crystal, symmetry, system, theory, result
trigonal Nb6SnSe8, P-3, "point defect Br(Se) (6-fold site), 1 out of 16", GGA-PBEsol, cell length a 9.945 Å; unit-cell parameter c 3.455 Å; average distance from the dopant site to its 6 nearest neighbors 2.758 Å; change in cell volume per atom 0.907 %
trigonal Ga4NP2Sb, P3m1, "point defect V(Ga)⁰ (next to 3 P), 32 atoms per supercell, pure elements as reference", r²SCAN, E_f 1.03 eV